Crystal & Case & Functional & Remark & Overall free-energy barrier ΔG‡ (25 °C, largest climb from the reactants or any earlier minimum) [kJ/mol] & Decadic logarithm of the Eyring–Polanyi rate per bond in s⁻¹ at 25 °C with the pre-formed etchant complex at 1 mol dm⁻³ \\
\hline
the aqueous cleavage of the Si-N bond of Si(CH3)3-NHSiH3 (a cluster model of SiCN) by HF with H3O⁺ & 3 further explicit waters, etchant at 1 mol/L, its parts already together, direct path with no adduct & ωB97M-V/SMD//B3LYP-D4 & this method missed its lab check; ωB97M-V's Si-N barriers are far below those from measured etch rates & 27.2 & 8.0 \\